First-principles data

clean amorphous InGaZnO<sub>4</sub> surface, surface Zn atom (bonded to 2 O, and to C of the adsorbate; 2.9 Å below the adsorbate-free surface's top heavy atom) beside intact adsorbed hexafluorobutadiene, surface coverage 0.86 nm⁻² / HSE06 ΔSCF on r2SCAN+rVV10 geometries (remark: its lab check passed, but had no case like this; one small patch, and a learned potential made the glass; a bond of the surface opens) / Zn 2p3/2 chemical shift referenced to the substrate's own Zn 2p3/2 line: 0.45 eV